a free-standing (110) film of 8 cation layers cut from cubic (fluorite, Fm-3m) CeO2 (with 1 H2O taken up on each face per 42 Å² cell) was studied in LDA on r2SCAN+rVV10 geometries (remark: not checked against measurements), where its energy relative to the bulk cubic (fluorite, Fm-3m) phase and free H2O at 0 K equals 289.8 meV per cation.